GGA-PBEsol gives a (11-20)-oriented surface of ZrBaP2 (space group R-3m) (film 9.8 angstroms in thickness) a density of states within about 0.2 eV of the Fermi level of 0.329 states/eV per atom.
HSE06 hybrid DFT gives a (100)-oriented surface of In2Ag2Ba (space group P4/nmm) (film 4.8 angstroms in thickness) a density of states within about 0.2 eV of the Fermi level of 0.484 states/eV per atom.
HSE06 hybrid DFT predicts that a (100)-oriented surface of ZnAgHf (space group I4mm) (film 7.6 angstroms in thickness) has a density of states within about 0.2 eV of the Fermi level of 0.461 states/eV per atom.
HISS gives a (110)-oriented surface of AuPt5 (space group P4/mmm) (film 5.9 angstroms in thickness) (remark: doubtful) a density of states within about 0.2 eV of the Fermi level of 0.712 states/eV per atom.
HSE03 gives the (10-11) surface of Mo3N2 (space group R-3c) (8.3 Å film) a density of states within about 0.2 eV of the Fermi level of 0.543 states/eV per atom.
optB86b-vdW predicts that a (11-20)-oriented surface of NbTaC (space group P3m1) (film 6.2 angstroms in thickness) has a density of states within about 0.2 eV of the Fermi level of 0.939 states/eV per atom.
GGA-PBEsol gives AlMo2 (space group P-3m1) a density of states within about 0.2 eV of the Fermi level of 0.507 states/eV per atom, a mean Fermi velocity of 5.892 10⁵ m/s, a shear modulus (Hill average) of 89.41 GPa, a Young's modulus (Hill average) of 236.0 GPa, an elastic constant C11 of 371.9 GPa and an elastic constant C12 of 178.8 GPa.
GGA-PBEsol gives the (010) surface of Ba2Cu3O5 (space group Immm) (3.9 Å film) a density of states within about 0.2 eV of the Fermi level of 0.258 states/eV per atom.
HSE06 hybrid DFT predicts that a (100)-oriented slab of Ta2ZrHfSi2 (~8 Å thick, outermost Ta replaced by Mo) has a density of states within about 0.2 eV of the Fermi level of 0.455 states/eV per atom, a spin polarisation near the Fermi level of -1.80 % and a largest spin moment on one atom of 0.285 μB.
r2SCAN meta-GGA predicts that a (100)-oriented surface of RhIr2 (space group I4/mmm) (film 6.7 angstroms in thickness) has a density of states within about 0.2 eV of the Fermi level of 1.525 states/eV per atom.
DFT-LDA gives the (010) surface of TiPt2 (space group Immm) (5.7 Å film) a density of states within about 0.2 eV of the Fermi level of 1.001 states/eV per atom.
r2SCAN meta-GGA gives a (100)-oriented slab of Al4CuRu (~12 Å thick, outermost Al replaced by Ni) a density of states within about 0.2 eV of the Fermi level of 0.489 states/eV per atom.
MVS gives a (001)-oriented surface of In2Zr (space group I4_1/amd) (film 6.8 angstroms in thickness) (remark: doubtful) a density of states within about 0.2 eV of the Fermi level of 0.456 states/eV per atom.
r2SCAN+D4 predicts that a (10-11)-oriented surface of Cu3Ag2 (space group R-3m) (film 7.0 angstroms in thickness) (remark: doubtful) has a density of states within about 0.2 eV of the Fermi level of 0.292 states/eV per atom.
r2SCAN meta-GGA gives a (10-10)-oriented surface of Sn2Al3FeY3 (space group P-62m) (film 18.6 angstroms in thickness) a density of states within about 0.2 eV of the Fermi level of 0.422 states/eV per atom.
HSE06 hybrid DFT gives a two-dimensional crystal of Ti2ZrTe6 (space group P-31m) (1L) a density of states within about 0.2 eV of the Fermi level of 0.263 states/eV per atom.